Calculated properties

When the gas-phase dissociative ionization e⁻ + TeH(vinyl) → Te(vinyl) + H⁺ + 2 e⁻ is calculated with r2SCAN-D4//ωB97X-D3(BJ) (remark: not checked against measurements), the thermochemical threshold at 0 K is 16.20 eV. When the gas-phase ionizing electron–CF$_{3}$CHFCF$_{3}$ collision yielding F + CF$_{3}$CHCF$_{3}$⁺ + 2e with the ion in a rearranged structure (parent molecule: 1,1,1,2,3,3,3-heptafluoropropane) is calculated with ωB97M-V//ωB97X-D3(BJ), the thermochemical threshold at 0 K is 13.93 eV. We ran ωB97M-V//ωB97X-D3(BJ) on the gas-phase dissociative ionization e⁻ + GaMe3(NCMe) → GaMe3 + MeCN⁺ + 2 e⁻ (NCMe: acetonitrile) (remark: not checked against measurements) and found that its thermochemical threshold at 0 K is 12.29 eV. When the gas-phase ion-pair formation e⁻ + Ti(iPr)Cl3 → Ti(iPr)Cl2⁺ + Cl⁻ + e⁻ is calculated with B2GP-PLYP-D3(BJ)//ωB97X-D3(BJ) (remark: not checked against measurements), the thermochemical threshold at 0 K is 8.21 eV. When dissociative electron ionisation of an isolated GeCl$_{2}$(OH)$_{2}$ molecule into GeCl(OH)$_{2}$⁺, atomic chlorine and 2 outgoing electrons is calculated with PBE0-D3(BJ)//ωB97X-D3(BJ) (remark: not checked against measurements), the thermochemical threshold at 0 K is 11.94 eV. We ran r2SCAN-D4//ωB97X-D3(BJ) on the gas-phase dissociative electron attachment e⁻ + Rh(Me-amd) → Rh⁻ + Me-amd (Me-amd: N,N'-dimethylacetamidinato) (remark: not checked against measurements; a ground state's spin is unsure; an atom's spin-orbit lowering may be too small) and found that its thermochemical threshold at 0 K is 1.80 eV. We ran CCSD(T)//ωB97X-D3(BJ) on the gas-phase ion-pair formation e⁻ + PH2(NHMe) → PH2⁻ + NHMe⁺ (rearranged) + e⁻ (remark: not checked against measurements) and found that its thermochemical threshold at 0 K is 7.77 eV. When the gas-phase dissociative ionization e⁻ + Mo(MeCp)(CO)(NO) → Mo(MeCp)(NO)⁺ + CO + 2 e⁻ is calculated with ωB97M-V//ωB97X-D3(BJ) (remark: not checked against measurements; the double hybrid and the other functionals disagree; spin-contaminated), the thermochemical threshold at 0 K is 8.20 eV. We ran CCSD(T)//ωB97X-D3(BJ) on the gas-phase ion-pair dissociation e⁻ + MoH$_{2}$F → MoHF⁺ + H⁻ + e⁻ (remark: not checked against measurements) and found that its thermochemical threshold at 0 K is 10.43 eV. When the gas-phase dissociative ionization e⁻ + HfCl4(SMe2) → HfCl3(SMe2)⁺ + Cl + 2 e⁻ is calculated with PBE0-D3(BJ)//ωB97X-D3(BJ) (remark: not checked against measurements), the thermochemical threshold at 0 K is 10.80 eV. We ran B2GP-PLYP-D3(BJ)//ωB97X-D3(BJ) on dissociative electron ionisation of an isolated BH$_{2}$I molecule into BH$_{2}$⁺, atomic iodine and 2 outgoing electrons (remark: not checked against measurements) and found that its thermochemical threshold at 0 K is 11.83 eV. When the CO⁺ + RuBr$_{2}$(CO) + 2e⁻ fragmentation channel of gas-phase RuBr$_{2}$(CO)$_{2}$ under electron impact is calculated with ωB97M-V//ωB97X-D3(BJ) (remark: not checked against measurements), the thermochemical threshold at 0 K is 15.69 eV.